Calculated properties

cubic Zn4CrV (#216) | DFT-r2SCAN | CIELAB lightness L*: 79 | colour parameter a*: -4 | b* (CIELAB color): 1 | CIELAB chroma C*: 4
orthorhombic Ga8Rh3Er3 (#71) | DFT-r2SCAN | CIELAB lightness L*: 77 | colour parameter a*: 2 | b* (CIELAB color): 1 | CIELAB chroma C*: 2
tetragonal Sn4AuPd3Ca2 (#115) | DFT-r2SCAN | CIELAB lightness L*: 83 | colour parameter a*: -1 | b* (CIELAB color): 19 | CIELAB chroma C*: 19
orthorhombic CuS2 (copper disulphide) (#58) | DFT-r2SCAN | CIELAB lightness L*: 46 | colour parameter a*: 40 | b* (CIELAB color): -9 | CIELAB chroma C*: 41